First-principles data

* Sc4RhPd2In in R-3m, neutral Pd_In center, supercell size: 32 atoms: hybrid DFT (HSE06) average DOS within approximately ±0.4 eV of the Fermi level 0.462 states/eV per atom